Calculations on F atom transfer from adsorbed TiF₃ to the Si-terminated C54-TiSi₂(111) surface, leaving TiF₂* with r2SCAN+rVV10//rev-vdW-DF2 (remark: this method puts whole depositions too far uphill) yield a reaction energy (each species adsorbed separately) of 0.32 eV.